[ωB97M-V//ωB97X-D3(BJ)] gas-phase abstraction Ru(MeCp)2 + CH3 → Ru(cyclo[C(CH2)CHCHCHCH])(MeCp) + CH4 (remark: this method missed its lab check on activation energies): enthalpy barrier at 298 K with respect to the free reactants on the doublet potential energy surface = 43.3 kJ mol⁻¹
[r²SCAN on HSE06 geometries] baddeleyite-type hafnium(IV) oxide, (Fᵢ + Ba_Hf) complex, charge 0, spin 1/2, about C1 symmetry, nucleus: Ba with 1 F at 2.40 Å and 7 O at 2.41 to 2.70 Å, part of the defect, 2.43 Å from the atom with the most spin (remark: a lower, rearranged state exists; the isotropic part lacks core polarization): isotropic ¹³⁷Ba hyperfine coupling a = 91.8 MHz, anisotropic ¹³⁷Ba hyperfine parameter b (A∥ = a + 2b) = 59.1 MHz
[DFT-PBEsol] wurtzite AlN alloyed with Ti at 8.33% of the metal sites and C at 8.33% of the non-metal sites, σ = 0, Al₄₄Ti₄C₄N₄₄ SQS (one configuration), lowest path found for P reversal of 48 f.u., no constraint on the path (remark: not checked against measurements): switching barrier E_b = 81.6 meV per formula unit
[transition-state theory on rev-vdW-DF2 on r²SCAN+rVV10 geometries] amorphous GeS2, one N2 molecule (remark: not checked against measurements; a learned potential made the glass; uncertain by an order of magnitude or more; a real film may be far more permeable; in some cells the top is approximate, as no saddle converged, or one of the path's saddles is unconfirmed, so the barrier may be too low, or the energy may include a settling of the glass): log10 of the permeation coefficient in mol/(m·s·Pa) (low-pressure limit, 25 °C, median of 5 cells) = -23.8, log10 of the permeation coefficient in mol/(m·s·Pa) (low-pressure limit, 200 °C, median of 5 cells) = -20.4, log10 of the permeation coefficient in mol/(m·s·Pa) (low-pressure limit, 400 °C, median of 5 cells) = -18.7
[r²SCAN ΔSCF] amorphous multicomponent oxide with In, Ga and Zn cations in a mole ratio of 2:1:3, In atom (neighbours O at 2.09, 2.12, 2.17, 2.23, 2.26 and 2.35 Å; nearest metal In at 3.21 Å), quenched structure 7, no defects (remark: not checked against measurements; a learned potential made the glass): E_B(In 3d) − ⟨E_B(In 3d, defect-free film)⟩ = -0.29 eV
[hybrid DFT (HSE06)] diamond cubic Si (Fd-3m), In on Si's site next to interstitial Cr, charge 0, spin 5/2, about C3v symmetry, nucleus: In with 4 Si at 2.45 to 2.60 Å and 1 Cr at 2.64 Å, part of the defect, 2.64 Å from the atom with the most spin (remark: rough, as it's sensitive to the k-mesh; the isotropic part lacks core polarization): A(¹¹⁵In) principal value (smallest in magnitude) = -19.0 MHz, intermediate-magnitude principal value of the ¹¹⁵In hyperfine tensor = -19.0 MHz, ¹¹⁵In hyperfine A-tensor eigenvalue with the largest absolute value = -26.3 MHz
[rev-vdW-DF2//r²SCAN+rVV10] (110)-oriented RuAl with a clean surface, etch step CH3F(g) → CH (on 2 Al and 2 Ru) + F (on 1 Al) + 2 H (each on 1 Al and 2 Ru) (CH3F breaking its C-F bond), simulation cell with a 1.00 nm² cross-section parallel to the surface (remark: not checked against measurements; its electronic state is in doubt; other bonds change too; r2SCAN+rVV10's magnetism here may be an artefact; the saddle may be that of another motion): forward activation barrier starting from the adsorbed reactant = 0.51 eV, transition state energy with respect to the separated reactants = 0.25 eV, E_b,rev = 2.77 eV, largest cumulative energy rise between any state and a later one on the reaction pathway = 0.51 eV
[transition-state theory with Eckart tunneling on ωB97M-V//ωB97X-D3(BJ)] formation of Rh(CO)₄ and OH from RhH(CO)₄ and a free O atom via gas-phase abstraction (remark: not checked against measurements; a lower saddle may exist; overstated, as the saddle lies below the reactants): log10 of the reaction efficiency k/k_coll at 100 °C in the high-pressure limit = -1.3, log10 of the reaction efficiency k/k_coll at 200 °C in the high-pressure limit = -1.5, log10 of the reaction efficiency k/k_coll at 300 °C in the high-pressure limit = -1.6, log10 of the reaction efficiency k/k_coll at 400 °C in the high-pressure limit = -1.6
[LAK on r²SCAN geometries] amorphous In-Ga-O with In:Ga = 1:2, O atom (bonded to 2 In and 1 Ga; 2.96 Å from the defect) at interstitial H (charge -1; as a hydroxyl; nearest metals Ga at 2.4 Å, Ga at 2.4 Å, Ga at 2.5 Å, Ga at 2.7 Å and In at 2.9 Å) (remark: such values missed their lab check; a learned potential made the glass; metals trap two of the electrons, and in HSE06 such forms are almost never as stable as charge +1; includes a lasting rearrangement of the glass): ¹⁷O quadrupole coupling constant (C_Q) = 5.22 MHz
[RPBE ΔSCF on r²SCAN+rVV10 geometries] bare Al(111) surface, N atom (bonded to 2 H and N, and to Al of the surface) of intact adsorbed N2H4, adsorbed at an areal density of 0.91/nm² (remark: not checked against measurements): work-function-corrected N 1s BE shift (adsorbate-free surface Φ added) relative to N bonded to 2 H and N in gas-phase N₂H₄ = -0.80 eV
[rev-vdW-DF2] reaction Ru(dmpd)* → Ru* + dmpd* on Ru(10-15) precovered with 13.3 O per nm², 1.35 nm² cell, dmpd: 2,4-dimethylpentadienyl (remark: this method missed its lab check on clean surfaces' barriers; the layer rearranges into a higher form than its reference, and a lower one may exist; the surface itself rearranges; the search may have missed a lower arrangement of the layer; only an estimate, as no saddle converged): reverse reaction barrier with respect to separately adsorbed products = 2.23 eV
[RPBE//r²SCAN+rVV10] pristine Cu(111) surface, reaction Co(C5H5)(CO)* → Co(C5H5)* + CO* (further dissociation; following CoCp(CO)2 → Co(C5H5)(CO)* + CO*; the grafted Co is bonded to three Cu of the surface), cell cross-section 0.88 nm² parallel to the surface (remark: not checked against measurements): E_act = 1.06 eV, energy barrier of the reverse step = 0.31 eV